Computed values

CrF2 (P2_1/c) by PBE => net magnetization 1.33 μB/atom
CuAl2-type CrSb2(101), 4.3-Å-thick slab by PBE => net magnetization 1.26 μB/atom